DFT results

At the r2SCAN meta-GGA level, Au$_6$In$_5$ (space group Cmmm) shows a colour CIELAB (L*) of 91, a colour CIELAB (a*) of 2, a colour CIELAB (b*) of 2 and a colour CIELAB (C*) of 2. At the r2SCAN meta-GGA level, Y3Ga2Al7 (space group Cmmm) shows a colour CIELAB (L*) of 80, a colour CIELAB (a*) of 1, a colour CIELAB (b*) of -2 and a colour CIELAB (C*) of 2. At the r2SCAN meta-GGA level, CuPtPSe$_2$ (space group Cmc2$_1$) shows a colour CIELAB (L*) of 75, a colour CIELAB (a*) of -2, a colour CIELAB (b*) of 6 and a colour CIELAB (C*) of 6. According to r2SCAN meta-GGA, TiV$_4$Ru$_5$ (space group P4/mmm) has a colour CIELAB (L*) of 81, a colour CIELAB (a*) of 2, a colour CIELAB (b*) of -5 and a colour CIELAB (C*) of 5. According to r2SCAN+rVV10, BaRuSnP (space group P4/nmm) has a colour CIELAB (L*) of 73, a colour CIELAB (a*) of 3, a colour CIELAB (b*) of 4 and a colour CIELAB (C*) of 6. According to r2SCAN meta-GGA, Ga$_8$Al (space group I4/mmm) has a colour CIELAB (L*) of 97, a colour CIELAB (a*) of -1, a colour CIELAB (b*) of -1 and a colour CIELAB (C*) of 1. According to r2SCAN meta-GGA, La$_4$AuAl (space group P2$_1$/m) has a colour CIELAB (L*) of 84, a colour CIELAB (a*) of -1, a colour CIELAB (b*) of 4 and a colour CIELAB (C*) of 5. According to r2SCAN meta-GGA, CrCoIrAl (space group F$\bar{4}$3m) has a colour CIELAB (L*) of 77, a colour CIELAB (a*) of -1, a colour CIELAB (b*) of -6 and a colour CIELAB (C*) of 6. At the r2SCAN meta-GGA level, FeCoIrAl (space group F$\bar{4}$3m) shows a colour CIELAB (L*) of 82, a colour CIELAB (a*) of -9, a colour CIELAB (b*) of 3 and a colour CIELAB (C*) of 9. At the r2SCAN meta-GGA level, CaLaPt$_8$B$_2$ (space group P6/mmm) shows a colour CIELAB (L*) of 79, a colour CIELAB (a*) of 3, a colour CIELAB (b*) of 6 and a colour CIELAB (C*) of 7. According to r2SCAN meta-GGA, Ti$_4$Mn$_3$Ru (space group Pmmm) has a colour CIELAB (L*) of 76, a colour CIELAB (a*) of 1, a colour CIELAB (b*) of 1 and a colour CIELAB (C*) of 1. At the r2SCAN meta-GGA level, TaNiIr$_2$ (space group P4/mmm) shows a colour CIELAB (L*) of 82, a colour CIELAB (a*) of 1, a colour CIELAB (b*) of -3 and a colour CIELAB (C*) of 3. According to r2SCAN meta-GGA, La$_{12}$Ni$_6$Zn (space group Im$\bar{3}$) has a colour CIELAB (L*) of 81, a colour CIELAB (a*) of 0.00, a colour CIELAB (b*) of 5 and a colour CIELAB (C*) of 5. At the r2SCAN meta-GGA level, V2WRh9 (space group R-3m) shows a colour CIELAB (L*) of 88, a colour CIELAB (a*) of -1, a colour CIELAB (b*) of -1 and a colour CIELAB (C*) of 2. According to r2SCAN+rVV10, YSbTe (space group I4/mmm) has a colour CIELAB (L*) of 65, a colour CIELAB (a*) of -1, a colour CIELAB (b*) of -6 and a colour CIELAB (C*) of 6. According to r2SCAN meta-GGA, Ba$_3$Zn$_4$Sn$_4$ (space group Immm) has a colour CIELAB (L*) of 79, a colour CIELAB (a*) of -3, a colour CIELAB (b*) of 4 and a colour CIELAB (C*) of 5. At the r2SCAN meta-GGA level, Sc$_3$Ru$_2$Sn (space group P4/mmm) shows a colour CIELAB (L*) of 76, a colour CIELAB (a*) of 3, a colour CIELAB (b*) of 3 and a colour CIELAB (C*) of 4. At the r2SCAN meta-GGA level, MoNi$_4$Pd (space group F$\bar{4}$3m) shows a colour CIELAB (L*) of 86, a colour CIELAB (a*) of 4, a colour CIELAB (b*) of 5 and a colour CIELAB (C*) of 6. According to r2SCAN meta-GGA, PdAl$_4$Ge (space group I4$_1$/amd) has a colour CIELAB (L*) of 82, a colour CIELAB (a*) of 0.00, a colour CIELAB (b*) of -5 and a colour CIELAB (C*) of 5. According to r2SCAN meta-GGA, SmAuAl (space group Pnma) has a colour CIELAB (L*) of 77, a colour CIELAB (a*) of 2, a colour CIELAB (b*) of 9 and a colour CIELAB (C*) of 9. At the r2SCAN meta-GGA level, Sc$_4$Pt$_3$Zn (space group R$\bar{3}$m) shows a colour CIELAB (L*) of 71, a colour CIELAB (a*) of 10, a colour CIELAB (b*) of 24 and a colour CIELAB (C*) of 26. According to r2SCAN meta-GGA, SrMg$_3$Zn$_3$ (space group P6$_3$/m) has a colour CIELAB (L*) of 89, a colour CIELAB (a*) of 0.00, a colour CIELAB (b*) of 1 and a colour CIELAB (C*) of 1. According to r2SCAN+rVV10, RbLuCuTe$_3$ (space group Cmcm) has a colour CIELAB (L*) of 48, a colour CIELAB (a*) of -2, a colour CIELAB (b*) of -13 and a colour CIELAB (C*) of 14. According to r2SCAN meta-GGA, La$_2$Pd$_6$Cu (space group C2/m) has a colour CIELAB (L*) of 76, a colour CIELAB (a*) of 0.00, a colour CIELAB (b*) of 2 and a colour CIELAB (C*) of 2.